DFT results

Within ωB97X-D3(BJ), gaseous La(NEtMe)2(OH)⁺ (doublet, cation of: bis(ethylmethylamido)(hydroxo)lanthanum) is found to have a highest Hirshfeld spin population on one ethylmethylamido ligand of 0.96 and a Hirshfeld spin population of the OH ligand of 0.01.